Simulation summary

We ran r²SCAN on GeSi11C2 [R3m] (-0.8% uniaxial strain along [0001]) and found that its lattice constant a is 3.658 Å, its lattice constant c is 62.93 Å, its density is 2.770 g/cm³, its mean distance to the nearest neighbour is 2.164 Å, its shortest distance from Ge to its first shell of neighbours is 2.298 Å and its longest distance from Ge to its first shell of neighbours is 2.360 Å.